Calculated properties

| Formula | Space group | Case | Method | Remark | Result |
|---|---|---|---|---|---|
| SrMg2Ag(001) slab | Cmcm, #63 | 12.6 Å thick film | DFT-r2SCAN | - | surface energy 0.79 J/m2 |
| HfSn2GeO8 | Cmmm | (100) surface, 9.9 Å film | DFT-HSE06 | - | computed band gap 2.75 eV |
| Ca3Hg2As4 | C2/m, #12 | - | PET-OMAD-S (machine-learned potential) | - | formation energy -0.75 eV/atom |
| In2Ga2PAs3 | C2, #5 | neutral As vacancy (site 1 of 2), 32 atoms/cell | TASK | - | computed widest gap near the Fermi level 1.076 eV; computed gap between filled and empty levels 0.000 eV |
| Zr4N4BrClI2 | Fmm2, #42 | - | rev-vdW-DF2 | - | volume 22.6 Å³/atom |
| LaRu2Sb2(101) slab | I4/mmm, #139 | 4.1 Å thick film | DFT-PBEsol | - | density of states within about 0.2 eV of the Fermi level 1.128 states/eV per atom |
| VSiSb | P4/nmm, #129 | neutral interstitial N atom, 24 atoms/cell | DFT-HSE06 | - | density of states within about 0.4 eV of the Fermi level 0.239 states/eV per atom |
| H2I3 | Fdd2, #43 | - | HSE06+D3(BJ) | doubtful | density of states within about 0.4 eV of the Fermi level 0.351 states/eV per atom |